Computed values

| Crystal | System | Functional | Remark | Result |
|---|---|---|---|---|
| SiH3* adlayer on Sc–Si-terminated ScSi(010) (axis lengths c < a < b) | 1.16 nm² cell | rev-vdW-DF2 | - | Φ(θ = 6.0 nm⁻²) 4.63 eV; mean Bader charge per adsorbate at 6.0 per nm² -0.42 e; Φ(θ = 6.9 nm⁻²) 5.16 eV; mean Bader charge per adsorbate at 6.9 per nm² -0.49 e; Φ(θ = 7.7 nm⁻²) 4.60 eV; mean Bader charge per adsorbate at 7.7 per nm² -0.41 e |
| gas-phase dissociative ionization e⁻ + GeMe3(NCO) → GeMe3 + NCO⁺ + 2 e⁻ | - | PBE0-D3(BJ)//ωB97X-D3(BJ) | not checked against measurements | 0 K thermochemical threshold energy 16.20 eV |
| CH3NH on Al-terminated γ-TiAl(110) | - | rev-vdW-DF2 | - | net Bader charge of the adsorbate -0.91 e; ΔΦ (after minus before adsorption) at one adsorbate per 1.37 nm² -0.36 eV; upper end of the adsorbate's harmonic vibrational spectrum 3314 1/cm |
| zinc blende AlN with Hf on 6.25% of the cation sites and compensating vacancies on 2.08% of the cation sites | stress-free, one quasi-random Al44Hf3N48 cell | r2SCAN+rVV10 | - | V per cation 21.36 Å3 |
| Si + Kr system (two neutral atoms in free space) | lowest electronic state found, spin-unrestricted | scalar-relativistic r2SCAN | - | ⟨S²⟩ value at R = 0.5 Å 6.01; ⟨S²⟩ value at R = 0.6 Å 6.00; ⟨S²⟩ value at R = 0.7 Å 1.00; ⟨S²⟩ value at R = 0.8 Å 2.06; ⟨S²⟩ value at R = 0.9 Å 2.01; ⟨S²⟩ value at R = 1 Å 2.01 |
| silicon-I | point defect Er_Si, charge -1, Er relaxed off the site, no free-carrier scattering | r2SCAN + T-matrix and Boltzmann transport | this method missed its lab check on dopants that give free carriers; rough, as it's largely extrapolated to long waves; rough, as an atom is too loosely held to be harmonic | lattice thermal conductivity at 300 K for a defect concentration of 1 × 10²¹ cm⁻³ 8.16 W/(m·K) |
| decomposition of adsorbed Co(PF3)4 to adsorbed Co(PF3)3 and adsorbed PF3 on Al/Co-terminated CoAl(110) | - | harmonic transition-state theory on RPBE//rev-vdW-DF2 | - | log10(k_f/s⁻¹) at 200 °C 13.0; log10(k_f/s⁻¹) at 300 °C 13.1; log10(k_f/s⁻¹) at 400 °C 13.1; log10 k_b (s⁻¹ per site, unit coverages) at 300 °C -5.7 |
| gaseous AlCl2(OEt) | name: dichloro(ethoxo)aluminium | ωB97X-D3(BJ) | - | q_Hirshfeld(Al) 0.61 e; least positive chlorine partial atomic charge (Hirshfeld) -0.20 e; highest Hirshfeld charge on any Cl atom -0.19 e; Hirshfeld partial charge of the ethoxo group -0.22 e |
| c-boron arsenide | point defect Hf_B | HSE06 | spin-orbit coupling matters here, and is left out; less sure for a partly filled d or f shell; this method missed its lab check | trap level E_t − E_v (0/+1) 1.38 eV; donor ionization energy (0/+1) 0.45 eV; acceptor ionization energy (-1/0) 1.63 eV; trap depth E_c − E_t (-1/0) 0.20 eV |
| reaction Ni(tmeda)Cl2* → Ni(CH3N(CH3)CH2CHN(CH3)CH3)Cl2* + H* on Al/Ni-terminated NiAl(110) precovered with 6.1 Cl per nm² | 1.64 nm² cell, tmeda: tetramethylethylenediamine | optB88-vdW//rev-vdW-DF2 | the same calculation in rev-vdW-DF2 missed its lab check on clean surfaces' barriers; the layer rearranges into a higher form than its reference, and a lower one may exist; the search may have missed a lower arrangement of the layer | activation energy from the adsorbed reactant 2.38 eV; transition-state energy relative to the gas-phase reactant 0.29 eV; transition-state energy relative to that on the clean surface, both referenced to the gas phase -0.22 eV |
| Si–O bond cleavage in Si(OH)F2-OSiH3 (a cluster model of SiO2) by NH2O⁻ in aqueous solution | 3 further explicit waters, etchant at 1 mol/L, associative path | ωB97M-V/SMD//B3LYP-D4 | this method missed its lab check | Gibbs energy ΔG of the post-reactive complex relative to the reactants at infinite separation (25 °C) -39.8 kJ/mol |
| tantalum on the Al sublattice at the Σ3 (112)[1-10] symmetric tilt grain boundary in RuAl with the CsCl structure | 4.59 solute atoms per nm² | LAK + Landauer transport | the same calculation in r2SCAN missed its lab check on pure metals' clean boundaries; may not be converged | increase in resistance-area product over the clean boundary 0.225 fΩ m²; specific resistance 0.922 fΩ m²; mean electron reflection probability 55.7 %; Landauer conductance per unit area 0.6041 ×10¹⁵ S/m² |